With HSE06, we obtain for SrHfNiAs$_2$ in I$\bar{4}$m2, No. 119 a lowest optical phonon at the zone centre (negative if imaginary) of 76.59 cm⁻¹.
With HSE06, we obtain for LaZnN in P4$_2$/mmc, No. 131 a density of states within about 0.2 eV of the Fermi level of 0.431 states/eV per atom.
With r²SCAN, we obtain for SrCaHf$_2$N$_4$ in P4mm, No. 99 (+1.6% biaxial strain in the (001) plane) a lattice constant a of 4.049 Å, a lattice constant c of 8.041 Å, a density of 6.811 g/cm³, a mean distance to the nearest neighbour of 2.129 Å, a shortest distance from Hf to its first shell of neighbours of 1.979 Å and a longest distance from Hf to its first shell of neighbours of 2.166 Å.
With r2SCAN+SOC, we obtain for Ti$_3$NbC in Pm$\bar{3}$m, No. 221 a density of states within about 0.4 eV of the Fermi level of 1.003 states/eV per atom.
Calculations on V$_3$Si$_2$ in P4/mbm, No. 127 with PBEsol yield a resistivity at 300 K of 69.8 μΩ cm.
With r²SCAN, we obtain for TiFe$_2$Pb in Fm$\bar{3}$m, No. 225 a volume of 14.1 Å³ per atom.
With r²SCAN, we obtain for Heusler CrFe2Ga in Fm-3m (remark: doubtful) a density of 7.956 g/cm³, a mean distance to the nearest neighbour of 2.510 Å, a lattice constant a of 5.798 Å and a mean distance from the Fe site to its 8 nearest neighbours of 2.510 Å. When it is measured, a = 5.824 Å (L2_1).
With LDA, we obtain for MoRu4Al3 in P4/mmm a density of states within about 0.2 eV of the Fermi level of 0.418 states/eV per atom.
Calculations on AgPbBr3 in Pm with HSE06 yield a theoretical band gap of 3.40 eV.
With HSE06, we obtain for LaPtPdIn in R3m, No. 160 a theoretical band gap of 0.00 eV.
With HSE06, we obtain for ScAgZnAl in F$\bar{4}$3m, No. 216 (+3% biaxial strain in the (001) plane, other dimensions held) (remark: without LO-TO splitting) a top optical phonon of 218 cm⁻¹.
Calculations on TaWN$_2$ in Pmc2$_1$, No. 26 with PBEsol yield an energy of formation of -0.56 eV per atom.
Calculations on B$_4$N$_3$P in Cm, No. 8 (-1% biaxial strain in the (001) plane) with GW (G0W0 from r2SCAN) yield a theoretical smallest direct gap of 2.139 eV.
With r2SCAN+rVV10, we obtain for MoSeTe in P$\bar{3}$m1, No. 164 a volume of 23.1 Å³ per atom.
Calculations on PrRuSi in P4/nmm, No. 129 with PBEsol (remark: doubtful: a missing or small moment may come from starting with too little spin, or none) yield an energy of formation of -0.61 eV per atom.
With HSE06, we obtain for La$_2$Al$_2$O$_2$Se$_3$S in Pmc2$_1$, No. 26 (on the lattice of La2Ga2O2Se3S) a lowest optical phonon at the zone centre (negative if imaginary) of 55.44 cm⁻¹.